Calculated properties

When trigonal Al1 In4 N6 Sc1 in P3m1 is calculated with HSE06, the calculated largest gap near EF is 1.585 eV and the calculated E_LUMO − E_HOMO is 1.585 eV.

We ran PBEsol on Li12Ta3BiO16 in R3m and found that its mixing enthalpy with respect to I-43m Li3BiO4 and I-43m Li3TaO4 is 1.746 meV/atom.